First-principles data

HSE06 (relaxed in HSE06) predicts that H interstitial in low-density amorphous InGaZnO4 (4.75 g/cm³) (168-atom sample no. 8, Fermi level at the conduction band minimum, against ½H2) (remark: a learned potential made the glass; the activation energy is too high, to judge by measurements) has a ΔEf(min) + ΔEm(long-range) for charge state +1 of 0.51 eV.